Computed values

scalar-relativistic CCSD(T) run on free pair of neutral argon and lutetium atoms, lowest-energy state found, classical scattering from the repulsive branch, as a function of c.m. collision energy (remark: not checked against measurements; less sure, as one determinant describes the pair poorly) finished: momentum-transfer cross section (at 100 eV) = 4.34 Å², momentum-transfer cross section (at 300 eV) = 2.58 Å², momentum-transfer cross section (at 1000 eV) = 1.36 Å²
r2SCAN+rVV10 run on a-Si2N2O with NH2, OH and NH surface densities of 1.7, 3.4 and 3.4 nm⁻², reaction O-H* + GeH4 → O-GeH3* + H2, A = 1.18 nm² per cell (remark: one patch of a glass that a learned potential made; the slab has a lower form) finished: Bader charge of the reacting O atom at the transition state = -1.60 e, Bader charge of the reacting Ge atom at the transition state = 1.56 e
DFT (r2SCAN) run on bixbyite In2O3, C(O)–V(O), net charge 0 e (remark: such values missed their lab check) finished: initial-state O 1s binding-energy shift from the perfect crystal (one atom 3.9 Å from the defect's centre) = 0.66 eV, initial-state O 1s binding-energy shift from the perfect crystal (one atom 4.3 Å from the defect's centre) = -0.23 eV, initial-state O 1s binding-energy shift from the perfect crystal (one atom 4.4 Å from the defect's centre) = 0.29 eV
RPBE//rev-vdW-DF2 run on reaction Ni(acac)2(g) + 4 SiH2I2(g) → NiSi2(s) + 2 CH3C(O)CHCCH2(g) + 2 SiI2(g) + H2(g) + 2 H2O(g) + 4 HI(g), acac: acetylacetonate (remark: this method missed its lab check, putting depositions too far uphill) finished: electronic reaction energy = 6.55 eV, reaction free energy with each gas at 1 bar (200 °C) = 1.80 eV, reaction free energy with each gas at 1 bar (300 °C) = 0.89 eV, reaction free energy with each gas at 1 bar (400 °C) = -0.02 eV
r2SCAN ΔSCF on HSE06 geometries run on SiO2-covered Si(001) (model #3), O atom (bonded to 2 Si at 1.62 to 1.68 Å with an angle of 118°; 3.7 Å from the defect's centre; 0.5 Å into the Si from the interface) at a Si dangling bond (backed by three Si, a centre of the Pb family) with added F (charge 0; 0.5 Å into the Si from the interface) in a stack (remark: atoms' shifts narrowly missed their lab check; one small model of the interface) finished: core-level O 1s binding-energy shift (relative to the same atom without the defect) = -0.04 eV
LAK on r2SCAN geometries run on low-density non-crystalline InGaZnO4 (mass density 5.24 g/cm³), O atom (bonded to 1 In, 2 Ga and 1 Zn; 3.48 Å from the defect) at an O vacancy holding one H (charge +1; as H on metal; the missing O was bonded to 2 In and 1 Ga; nearest metals In at 2.0 Å, Ga at 2.0 Å, In at 2.1 Å, Ga at 3.0 Å and In at 3.5 Å) (remark: such values missed their lab check; a learned potential made the glass) finished: quadrupole coupling C_Q of ¹⁷O = 2.54 MHz
B2GP-PLYP-D3(BJ)//ωB97X-D3(BJ) run on gas-phase dissociation AcOMe → CH3C(O)OCH2 + H, parent molecule: methyl acetate (remark: not checked against measurements; a structure keeps a stray imaginary mode) finished: bond dissociation energy at 0 K = 4.11 eV
a collision-limit estimate on CCSD(T)//PBE0-D3(BJ) run on the gas-phase reaction SbCl2Br → SbCl2 + Br (remark: not checked against measurements) finished: log10 of an upper bound on the high-pressure rate constant in s⁻¹ (200 °C) = -13.2, log10 of an upper bound on the high-pressure rate constant in s⁻¹ (300 °C) = -8.1, log10 of an upper bound on the high-pressure rate constant in s⁻¹ (400 °C) = -4.5
ωB97X-D3(BJ) run on gaseous RuH(CH2CHCHCH2)(SiHCl2)(CO)2 (remark: a species has a lower, rearranged form) finished: dipole moment = 5.46 D
r2SCAN+rVV10 run on pseudomorphic Mo on Al(100) finished: biaxial misfit strain (positive if stretched) (against its own bcc (100)) = -10.3 %, biaxial misfit strain (positive if stretched) (against fcc (100) at the same volume per atom) = 0.7 %
PBEsol + transition-state theory with r2SCAN vibrations run on orthorhombic LuSi (Cmcm, #63), Lu-rich by 0.2 at.% (remark: the same calculation in r2SCAN missed its lab check on diffusion in compounds; a lower path may exist) finished: Arrhenius activation energy at 300 °C of the net-transport (not tracer) diffusivity of Lu (along a) = 3.61 eV, log10 of the net-transport (not tracer) diffusivity of Lu in cm²/s at 100 °C (along a) = -51.5, log10 of the net-transport (not tracer) diffusivity of Lu in cm²/s at 300 °C (along a) = -34.5, log10 of the net-transport (not tracer) diffusivity of Lu in cm²/s at 400 °C (along a) = -29.8
scalar-relativistic MP2 run on free pair of neutral aluminum and osmium atoms, lowest electronic state found, unrestricted calculation (remark: unlike r2SCAN's) finished: net number of unpaired spins (1.6 Å apart) = 1